Calculated properties

With DFT-r2SCAN, we obtain for glassy Ge–Si–Se (50 at.% Ge, 14 at.% Si and 36 at.% Se) (remark: a learned potential made the glass) an εs of 14.3.
With r²SCAN+rVV10, we obtain for amorphous Hf74Ge15Nb11 oxide (remark: a learned potential made the glass) a dens. of 7.929 g/cc, a Young's modulus of 123 GPa, a ⟨CN_cation⟩ of 6.00, an average bond length d_avg of 2.053 Å and a ΔE_form of -3.31 eV atom⁻¹.
With DFT-r2SCAN, we obtain for amorphous Fe72B18C10 (remark: a learned potential made the glass) a dens. of 7.231 g/cc, an average number of nearest neighbors per atom of 11.7, an average bond length d_avg of 2.419 Å and a ΔE_form of 0.0906 eV atom⁻¹.
With r²SCAN with HSE06's shift, we obtain for glassy La₀.₆₃Hf₀.₂₁Zr₀.₁₆Ox (remark: a learned potential made the glass) a calculated Tauc bandgap Eg of 5.21 eV and a n at 633 nm of 2.089.